DFT results

Calculations on O at the coincidence interface of Cu(111) with two sheets of 2H-MoS2 (solute at the most stable interstitial site, one per 1.04 nm², 19:12 coincidence cell, 6.6° rotation, MoS$_{2}$ strained by -0.2% and -0.2%) with r2SCAN+rVV10 (remark: not checked against measurements; an idealized interface, with no sites tried inside the MoS2) yield an impurity segregation energy, bulk Cu interstitial site as zero (negative = exothermic segregation) of -0.87 eV.